We ran r2SCAN+rVV10 on rescaled rev-vdW-DF2 geometries on one substitutional Rh at a first-layer N site on TiN(100) (Rh moves off-site on relaxation) (remark: the same calculation in rev-vdW-DF2 missed its lab check on pure metals) and found that its replacement energy of N by Rh, with solid Rh as the Rh source and gaseous NH₃ minus 3/2 H₂ as the N reservoir is 2.42 eV and its segregation energy relative to the equivalent site 4.3 Å below the surface (negative if this site is favored) is -3.97 eV. When an ordered monolayer of the phosphonic acid C11H23O3P (R-PO(OH)2 → RPO3H* + ½ H2, R = undec-10-enyl) on pristine Ni(111) (surface density 3.85 molecules per nm², 1 in each cell) is calculated with optB88-vdW on rev-vdW-DF2 geometries (remark: this kind of calculation missed its lab check; such changes were mostly too negative; noisy by about 0.05 eV), the work function shift relative to the uncoated surface is -0.83 eV. When Si-Si bond oxidation in an aqueous medium with ClO⁻ as the oxidant (silicon represented by a SiHF₂-SiH₃ cluster) (3 extra explicit H2O, [etchant] = 1 M, multistep oxidation, not the lowest path found) is calculated with LC-ωPBE-D3(BJ)/SMD//B3LYP-D4 (remark: this method missed its lab check; rough, as a constrained structure stands in for a saddle; only the oxidant's O transfer was searched, and its Cl transfer may be much faster), the Gibbs energy of activation at 25 °C taken as the largest increase from the reactants or any preceding minimum is 52.4 kJ mol⁻¹. We ran r2SCAN+rVV10 on a shorted capacitor of polar (Pca21) Hf0.5Zr0.5O2 (001) on Ti-ended TiN(111) and under Ta(110) (8 cation planes thick, ordered alloy, rock-salt TiN and bcc Ta strained to fit the film, abrupt single-domain model, polarization counted from cubic fluorite, polarized toward the top interface, planes counted from the interface that the polarization points away from) (remark: not checked against measurements) and found that its average atoms-in-molecules (AIM) charge per cation in cation layer 1 is 2.23 e, its average atoms-in-molecules (AIM) charge per cation in cation layer 2 is 2.66 e, its average atoms-in-molecules (AIM) charge per cation in cation layer 3 is 2.67 e, its average atoms-in-molecules (AIM) charge per cation in cation layer 4 is 2.67 e, its average atoms-in-molecules (AIM) charge per cation in cation layer 5 is 2.67 e and its average atoms-in-molecules (AIM) charge per cation in cation layer 6 is 2.67 e. When interstitial P in MoSi2 (I4/mmm) (under 1 bar each of PH3 and H2, if no compound forms) is calculated with r2SCAN+rVV10 on rescaled r2SCAN geometries (remark: not checked against measurements), the base-10 logarithm of the solid solubility of phosphorus at 100 °C in atoms per matrix atom is -73.7, the base-10 logarithm of the solid solubility of phosphorus at 400 °C in atoms per matrix atom is -40.4 and the base-10 logarithm of the solid solubility of phosphorus at 800 °C in atoms per matrix atom is -24.8. When an F atom (bonded to Ga of the surface; accepting an H bond from O) of reacted HF (split into F (on Ga) and H2O (with OH from the slab, with no bond to the surface)) on β-phase Ga₂O₃ (010) facet with a hydroxyl layer of 5.8 terminally bound and 5.8 bridge-bonded OH per nm² (areal coverage of 0.73 per square nanometer) is calculated with r2SCAN ΔSCF on r2SCAN+rVV10 geometries (remark: its lab check passed, but had no case like this; other products may be lower), the BE(F 1s) relative to E_vac of the surface prior to adsorption (single-line experimental calibration) is 689.39 eV. When Si2Cl6 adsorbed on Si-terminated Mo3Si(110) precovered with 7.4 Cl per nm² (1.35 nm² cell) is calculated with r2SCAN+rVV10//rev-vdW-DF2 (remark: the same calculation in rev-vdW-DF2 missed its lab check on clean surfaces), the energy of adsorption (negative = exothermic) is -0.50 eV. We ran PBEsol on r2SCAN geometries on a substitutional palladium impurity at the nitrogen site in Nb₂N (P-31m, No. 162) (lowest-energy inequivalent site) (remark: not checked against measurements) and found that its defect formation energy of dissolved Pd, chemical potentials set by bulk Pd and N₂ is 7.46 eV.